Simulation summary

Compound  Space group  Functional  Result
MgNi2Te3  P6322  MACE-MPA-0 (machine-learned potential)  Voigt–Reuss–Hill shear modulus 20.17 GPa; Young's modulus (Voigt–Reuss–Hill average) 55.08 GPa; maximum zone-centre phonon frequency ω$_{max}$ of the modelled cell 267.6 cm^-1; polycrystalline Poisson's ratio ν (Hill average) 0.365; longitudinal acoustic velocity (polycrystalline average) 3.729 km s⁻¹; polycrystalline transverse sound velocity 1.718 km s⁻¹
Hf2ZrRhAu2Al3  Amm2  MACE-MPA-0 (machine-learned potential)  Voigt–Reuss–Hill shear modulus 54.46 GPa; Young's modulus (Voigt–Reuss–Hill average) 144.8 GPa; polycrystalline Poisson's ratio ν (Hill average) 0.329; longitudinal acoustic velocity (polycrystalline average) 4.521 km s⁻¹; polycrystalline transverse sound velocity 2.283 km s⁻¹; Debye temperature derived from elastic moduli 290.2 K
Al5P2AsSb2  Imm2  SevenNet-0 (machine-learned potential)  Voigt–Reuss–Hill shear modulus 25.94 GPa; Young's modulus (Voigt–Reuss–Hill average) 68.64 GPa; polycrystalline Poisson's ratio ν (Hill average) 0.323; empirical Vickers hardness estimate 3.918 GPa; longitudinal acoustic velocity (polycrystalline average) 5.323 km s⁻¹; polycrystalline transverse sound velocity 2.723 km s⁻¹
ordered Sc$_{0.875}$In$_{0.125}$N  P4/mmm  DFT-PBEsol  Voigt–Reuss–Hill shear modulus 151.6 GPa; Young's modulus (Voigt–Reuss–Hill average) 365.7 GPa; second-order elastic constant C$_{11}$ 423.1 GPa; second-order elastic constant C$_{12}$ 92.25 GPa; second-order elastic constant C$_{13}$ 112.9 GPa